r²SCAN+rVV10 predicts that MgWSe₄ (P2/c) has a density of states within about 0.4 eV of the Fermi level of 0.235 states/eV per atom.
r²SCAN+D3(BJ) predicts that C₂₀H₂₀F₆O₄PS₁₂ (P1̄) (at 6 GPa) has a density of states within about 0.4 eV of the Fermi level of 0.053 states/eV per atom.
DFT-r2SCAN gives SrMg2Ir4Si4 (I-42m) (-3% uniaxial strain along [100], other dimensions held) a density of states within about 0.4 eV of the Fermi level of 0.363 states/eV per atom, an energy relative to the unstrained cell of 12.43 meV/atom and a uniaxial stress, positive in tension of -7.562 GPa.
r²SCAN+D3(BJ) gives C2H4Sb4 (P21/c) (+2% biaxial strain in the (010) plane, other dimensions held) a density of states within about 0.4 eV of the Fermi level of 0.144 states/eV per atom, an energy relative to the unstrained cell of 2.594 meV/atom and a mean in-plane stress, positive in tension of 1.119 GPa.
DFT-HSE06 gives VMo3B4 (Cmc21) (Cmc21 order with 50% unlike pairs) a density of states within about 0.4 eV of the Fermi level of 0.398 states/eV per atom.
DFT-PBEsol predicts that NiO (Fm-3m) (spins ferromagnetic) has a density of states within about 0.4 eV of the Fermi level of 0.850 states/eV per atom, a spin polarisation near the Fermi level of -20.45 % and a largest spin moment on one atom of 1.018 μB. In experiments on NiO (Fm-3m), the ordered moment is 1.9 μB (for Ni).
MS-PBEl gives CrMoB₄ (P6/mmm) a density of states within about 0.4 eV of the Fermi level of 0.375 states/eV per atom, a spin polarisation near the Fermi level of 12.48 % and a largest spin moment on one atom of 2.150 μB.
revTPSS gives Pt₂B (P4/mmm) a density of states within about 0.4 eV of the Fermi level of 0.284 states/eV per atom.